Calculated properties

RPBE ΔSCF on r2SCAN+rVV10 geometries gives a Cl atom (in Cl3MoO; bonded to Mo, and to 2 W of the surface) of the adsorbed product of the step MoOCl4 → MoOCl3* + Cl* on bare W(110) (coverage 0.88 per nm²) (remark: not checked against measurements; not fully relaxed in its magnetic state; the product may have lower forms) a Cl 2p3/2 core-electron binding energy shift (ΔCEBE) relative to Cl bound to Mo in an isolated MoOCl4 molecule once the adsorbate-free substrate's work function is added of -1.79 eV.

HSE06 ΔSCF on r2SCAN+rVV10 geometries predicts that a Cl atom (in Cl2HSi; bonded to Si; accepting an H bond from O; one of 2 alike) of reacted SiHCl3 (split into Cl2HSi (on O) and Cl (on Ga)) on amorphous InGaZnO4 with 6.9 OH per nm² (coverage 0.86 per nm²) (remark: not checked against measurements; one small patch, and a learned potential made the glass; the surface is metastable, as it has a lower form; other products may be lower) has a Cl 2p3/2 core-level shift (CLS) from the line of Cl bound to Si in gas-phase SiHCl3 of -1.26 eV.

r2SCAN ΔSCF on r2SCAN+rVV10 geometries gives a Cl atom (in Cl2Hf; bonded to Hf; one of 2 alike) of the adsorbed product of the step O-H* + O-HfCl3* → (O)2HfCl2* + HCl (earlier: HfCl4 binds at O-H and loses Cl as HCl) on Si(100)(2×1) with 0.5 ML OH and 0.5 ML H paired on each dimer, with OH confined to one side of the row (adsorption density 0.85 nm⁻²) (remark: not checked against measurements; the product may have lower forms) a Cl 2p3/2 core-level shift (CLS) from the line of Cl bound to Hf in gas-phase HfCl4 of -2.11 eV, an initial-state contribution to the Cl 2p3/2 core-level shift relative to Cl bonded to Hf in gas-phase HfCl4 of -0.99 eV and a Cl 2p3/2 final-state shift (screening part only) vs. Hf-bonded Cl in HfCl4(g) of -1.12 eV.

PBEsol ΔSCF on r2SCAN+rVV10 geometries predicts that a Cl atom (bonded to Si; Cl-Si 2.18 Å; one of 2 alike) of intact adsorbed SiCl4 on amorphous Al2O3 with 7.2 OH per nm² (coverage 0.90 per nm²) (remark: not checked against measurements; one small patch, and a learned potential made the glass; the surface is metastable, as it has a lower form; a bond of the surface opens) has a Cl 2p3/2 core-level shift (CLS) from the line of Cl bound to Si in gas-phase SiCl4 of -2.73 eV.

PBEsol ΔSCF on r2SCAN+rVV10 geometries gives a Cl atom (in Cl3GaHHfO2; bonded to Hf; one of 3 alike) of the adsorbed product of the step Ga-O-H* + HfCl4 → Ga-O-HfCl3* + HCl (earlier: GaMe3 binds at O-H and loses Me as CH4, then H2O replaces the grafted group's Me with OH, releasing CH4 (twice)) on OH-terminated α-cristobalite SiO2(101) bearing 4.9 single Si–OH groups per square nanometer (adsorption density 0.61 nm⁻²) (remark: not checked against measurements; the product may have lower forms) a Cl 2p3/2 core-level shift (CLS) from the line of Cl bound to Hf in gas-phase HfCl4 of -1.81 eV.

PBEsol ΔSCF on r2SCAN+rVV10 geometries gives a Cl atom (bonded to 3 Ru of the surface) of reacted MoCl5 (split into Cl4Mo (on Ru) and Cl (on Ru)) on Ru(0001), with a quarter layer of O in hcp hollows (2×2) (coverage 0.99 per nm²) (remark: not checked against measurements; other products may be lower) a Cl 2p3/2 core-electron binding energy shift (ΔCEBE) relative to Cl bound to H in an isolated HCl molecule once the adsorbate-free substrate's work function is added of -3.57 eV.

HSE06 ΔSCF on r2SCAN+rVV10 geometries gives a Cl atom (in Cl3MoO; bonded to Mo; Cl-Mo 2.25 Å) of reacted MoOCl4 (split into Cl3MoO (on O and Ti) and Cl (on Ti)) on bare anatase TiO2(101) (coverage 0.86 per nm²) (remark: not checked against measurements; other products may be lower) a Cl 2p3/2 core-level shift (CLS) from the line of Cl bound to Mo in gas-phase MoOCl4 of -1.34 eV.

RPBE ΔSCF on r2SCAN+rVV10 geometries gives a Cl atom (bonded to 3 Mo of the surface; one of 4 alike) of reacted SnCl4 (split into Sn (on Mo) and 4 × Cl (on Mo)) on clean (110) surface of molybdenum (adsorption density 0.89 nm⁻²) (remark: not checked against measurements; other products may be lower) a Cl 2p3/2 core-electron binding energy shift (ΔCEBE) relative to Cl bound to Sn in an isolated SnCl4 molecule once the adsorbate-free substrate's work function is added of -2.33 eV.

RPBE ΔSCF on r2SCAN+rVV10 geometries gives a Cl atom (bonded to 3 Pt of the surface) of reacted SiMe3Cl (split into C3H9Si (on Pt) and Cl (on Pt)) on bare Pt(111) (coverage 0.94 per nm²) (remark: not checked against measurements; other products may be lower) a core-level Cl 2p3/2 binding-energy shift (relative to Cl bonded to Si in gaseous SiMe3Cl, after adding the adsorbate-free surface's work function) of -1.21 eV.

PBEsol ΔSCF on r2SCAN+rVV10 geometries gives a Cl atom (in Cl3Si; bonded to Si, and to Al of the surface) of reacted SiCl4 (split into Cl3Si (on Al and Ni) and Cl (on Al and Ni)) on bare, unpassivated (110) NiAl (adsorption density 1.08 nm⁻²) (remark: not checked against measurements; other products may be lower) a Cl 2p3/2 core-electron binding energy shift (ΔCEBE) relative to Cl bound to Si in an isolated SiCl4 molecule once the adsorbate-free substrate's work function is added of -2.68 eV.

r2SCAN ΔSCF on r2SCAN+rVV10 geometries predicts that a Cl atom (in Cl2Si; bonded to Si) of reacted SiH2Cl2 (split into Cl2Si (on Ir) and 2 × H (on Ir)) on bare Ir(111) (coverage 0.98 per nm²) (remark: not checked against measurements; other products may be lower) has a Cl 2p3/2 core-electron binding energy shift (ΔCEBE) relative to Cl bound to Si in an isolated SiH2Cl2 molecule once the adsorbate-free substrate's work function is added of -1.82 eV, an initial-state term of ΔE_B(Cl 2p3/2) relative to Cl attached to Si in SiH2Cl2 gas, after adding the work function Φ of the adsorbate-free surface of 0.60 eV and a screening term in ΔE_B(Cl 2p3/2) relative to Si-bound Cl in SiH2Cl2(g), with the adsorbate-free work function φ added to the Fermi-referenced E_B of -2.42 eV.

PBEsol ΔSCF on r2SCAN+rVV10 geometries gives a Cl atom (bonded to Hf) of intact adsorbed HfCl4 on bare C54-phase TiSi2(001) (adsorption density 0.64 nm⁻²) (remark: not checked against measurements; the thin slab distorts; the surface is metastable, as it has a lower form; partly dissociated, with a bond stretched by over 18%) a Cl 2p3/2 core-electron binding energy shift (ΔCEBE) relative to Cl bound to Hf in an isolated HfCl4 molecule once the adsorbate-free substrate's work function is added of -3.82 eV.

PBEsol ΔSCF on r2SCAN+rVV10 geometries gives a Cl atom (bonded to B; accepting an H bond from O; one of 2 alike) of intact adsorbed BCl3 on a-HfO2 (6.7 OH/nm²) (adsorption density 0.84 nm⁻²) (remark: not checked against measurements; one small patch, and a learned potential made the glass; a bond of the surface opens) a Cl 2p3/2 core-level shift (CLS) from the line of Cl bound to B in gas-phase BCl3 of -2.91 eV.

PBEsol ΔSCF on r2SCAN+rVV10 geometries predicts that a Cl atom (bonded to As, and to Cu of the surface) of intact adsorbed AsCl3 on clean (111) surface of copper (adsorption density 1.14 nm⁻²) (remark: not checked against measurements; at best metastable, as a reacted form is lower) has a Cl 2p3/2 core-electron binding energy shift (ΔCEBE) relative to Cl bound to As in an isolated AsCl3 molecule once the adsorbate-free substrate's work function is added of -2.72 eV.

PBEsol ΔSCF on r2SCAN+rVV10 geometries gives a Cl atom (bonded to Al and 2 Ru of the surface) of reacted SiCl2 (split into ClSi (on Al and Ru) and Cl (on Al and Ru)) on bare, unpassivated (110) RuAl (adsorption density 1.00 nm⁻²) (remark: not checked against measurements; other products may be lower) a Cl 2p3/2 core-electron binding energy shift (ΔCEBE) relative to Cl bound to Si in an isolated SiCl2 molecule once the adsorbate-free substrate's work function is added of -2.40 eV.

HSE06 ΔSCF on r2SCAN+rVV10 geometries predicts that a Cl atom (in ClH2Si; bonded to Si) of reacted SiH2Cl2 (split into ClH2Si (on As) and Cl (on Ga)) on bare, unpassivated (110) GaAs (adsorption density 0.74 nm⁻²) (remark: not checked against measurements; other products may be lower) has a Cl 2p3/2 core-level shift (CLS) from the line of Cl bound to Si in gas-phase SiH2Cl2 of -1.62 eV.